In experiments on AgI (phase not stated), the formation enthalpy is -61.8 kJ/mol (298 K).
Q: What does r2SCAN+rVV10 give for AgI (space group P63mc)?
A: The formation enthalpy is -0.27 eV/atom.

Q: What does r2SCAN give for AgZn2BS4 (space group I-4)?
A: The calculated density is 4.35 g/cc and the ΔE vs. competing phases is 66 meV per atom.